First-principles data

Crystal; Symmetry; Case; Functional; net spin moment [μ_B/atom]
Al2Co3V; P4/mmm; +2.4% [001] uniaxial strain, lateral dimensions fixed; HISS; 0.61